Simulation summary

At the PBEsol at r²SCAN's lattice level, a hydrogen interstitial neighboring a substitutional fluorine impurity at the oxygen site in alpha-quartz silicon dioxide in P3_221 (charge 0, C1 symmetry, local vibrational mode: the 3rd highest of 4, mainly a stretch of Si-F, in a phonon gap) (remark: its lab check passed, but had no case like this) shows a harmonic vibrational wavenumber of 912 cm-1. According to DFT-PBEsol, the band of the wag of NH2 bonded to Hf and Si (mixed with the Si-N stretch of NH2 bonded to Hf and Si; the lower in wavenumber of 2 such; one mode per cell) at the reacting site after the step N-H* + Hf(OMe)4 → N-Hf(OMe)3* + MeOH on β-Si3N4(0001) with 6.0 NH2/nm² and 6.0 NH/nm² (lateral cell size 1.5 nm²) (remark: such values missed their lab check in r2SCAN+rVV10; the product may have lower forms) has an ω_harm of 769 cm-1. At the DFT-PBEsol level, the band of the antisymmetric deformation of GeH3 bonded to Si (one mode per cell) at the reacting site after the step Ge2H6(g) → GeH3* + GeH3* (at neighbouring atoms of two dimers in one row (bare Si and bare Ge)) on Si(001)-2×1 with all other surface sites capped by H (lateral cell size 2.4 nm²) (remark: the product may have lower forms) shows an ω_harm of 844 cm-1. According to DFT-PBEsol, the band of the bend of OH bonded to Mo and Zn (the lower in wavenumber of 2 such; one mode per cell) at the reacting site after the step O-H* + MoO2Cl2 → O-MoO2Cl* + HCl on hydroxylated wurtzite ZnO(0001), with 5.6 bridging OH per nm² (1.1 nm² cell) (remark: such values missed their lab check in r2SCAN+rVV10; the slab has an unscreened polarization field; the product may have lower forms) has an ω_harm of 508 cm-1. At the RPBE at r²SCAN's lattice level, N on O's site next to interstitial H in monoclinic HfO2 in P21/c (charge +2, at a 3-fold site of O, C1 symmetry, local vibrational mode: the 2nd highest of 3, a bend or wag of H across its bond to N) shows a harmonic vibrational wavenumber of 1419 cm-1. At the HSE06 at r²SCAN's lattice level, an oxygen interstitial neighboring a native carbon interstitial in 4H-silicon carbide (4H polytype, charge 0, C1 symmetry, local vibrational mode: the 3rd highest of 6, shared by the defect's C and O) shows a harmonic vibrational wavenumber of 1046 cm-1. According to DFT-r2SCAN, a substitutional carbon impurity at the nitrogen site neighboring a substitutional carbon impurity at the nitrogen site in disilicon dinitride oxide (Si2N2O) in Cmc2_1 (charge +2, C1 symmetry, local vibrational mode: the highest of 2, shared by the defect's C and C) (remark: its lab check passed, but had no case like this; the structure may be metastable in r2SCAN; may lie within the host's longitudinal optical band) has a harmonic vibrational wavenumber of 1278 cm-1, a wavenumber ν̃ in the harmonic approximation with both defect C atoms labelled with C-13 instead of C-12 of 1232 cm-1 and a harmonic wavenumber for ²⁸Si → ³⁰Si substitution at a site 1.75 Å from the C atom of the defect of 1276 cm-1. According to DFT-PBEsol, the band of the antisymmetric C-H stretch of CH2 bonded to C and N (2 modes per cell) at the reacting site after the step Ge-H* + Hf(NEtMe)4 → Ge-Hf(NEtMe)3* + HNEtMe on Ge(100)-(2×1), with one H on each dimer atom (1.3 nm² cell) (remark: the product may have lower forms) has a harmonic vibrational frequency (intensity-weighted average) of 2876 cm-1. At the r²SCAN+rVV10 level, the band of the scissor of NH2 bonded to Al and Hf (one mode per cell) at the reacting site after the step N-H* + Hf(NEtMe)4 → N-Hf(NEtMe)3* + HNEtMe on NH2/H-terminated AlN(10-10) (one NH2 on each surface Al, one H on each surface N) (lateral cell size 0.9 nm²) (remark: noisy force constants; the product may have lower forms) shows an ω_harm of 1579 cm-1 and a harmonic frequency with H replaced by D of 1156 cm-1. According to DFT-PBEsol, the band of the O-H stretch of hydrogen-bonded OH bonded to two Al (7 modes per cell) on hydroxylated α-Al2O3(0001) surface with 15.3 bridging OH groups per nm² (lateral cell size 1.4 nm²) (remark: such values missed their lab check in r2SCAN+rVV10) has a harmonic vibrational frequency (intensity-weighted average) of 3394 cm-1. At the ωB97X-D3(BJ) level, gaseous PH2Cl (name: chlorophosphine) shows a harmonic vibrational wavenumber (mode 1 of 6, in increasing order) of 533 cm-1, a harmonic vibrational wavenumber (mode 2 of 6, in increasing order) of 865 cm-1, a harmonic vibrational wavenumber (mode 3 of 6, in increasing order) of 889 cm-1, a harmonic vibrational wavenumber (mode 4 of 6, in increasing order) of 1136 cm-1, a harmonic vibrational wavenumber (mode 5 of 6, in increasing order) of 2442 cm-1 and a harmonic vibrational wavenumber (mode 6 of 6, in increasing order) of 2450 cm-1. At the RPBE at r²SCAN's lattice level, a substitutional silicon impurity at the gallium site neighboring a substitutional lithium impurity at the gallium site in gallium(III) nitride (GaN) (charge -1, Cs symmetry, local vibrational mode: the 2nd highest of 5 found about its light atoms, mainly a stretch of N-Si) (remark: further local modes may be missing; may lie within the host's longitudinal optical band) shows a harmonic vibrational wavenumber of 756 cm-1. According to RPBE at r²SCAN's lattice, a native oxygen interstitial neighboring a substitutional tin impurity at the gallium site in IGZO (InGaZnO4) in P2/m (Ga and Zn ordered in rows, charge -1, Cs symmetry, local vibrational mode: the highest of 2 found about its light atoms, mainly a stretch of Sn-O) (remark: its lab check passed, but had no case like this; further local modes may be missing) has a harmonic vibrational wavenumber of 793 cm-1. At the RPBE at r²SCAN's lattice level, a hydrogen interstitial neighboring a substitutional iron impurity at the gallium site in monoclinic gallium(III) oxide (charge +1, at a 6-fold site of Ga, Cs symmetry, local vibrational mode: the highest of 3, mainly a stretch of O-H) (remark: rough, as the stretch pulls hard on its neighbours) shows a harmonic vibrational wavenumber of 2080 cm-1. According to DFT-PBEsol, the band of the Ge-H stretch of GeH3 bonded to Si (one mode per cell) at the reacting site after the step GeH4(g) → GeH3* + H* (at the two atoms of one dimer (bare Si and bare Si)) on clean Si0.25Ge0.75(001)-2×1 (lateral cell size 2.5 nm²) (remark: the product may have lower forms) has an ω_harm of 2080 cm-1. At the RPBE at r²SCAN's lattice level, interstitial N in bixbyite In2O3 in Ia-3 (charge +3, C2 symmetry, local vibrational mode: the highest of 3) (remark: its lab check passed, but had no case like this) shows a harmonic vibrational wavenumber of 1189 cm-1.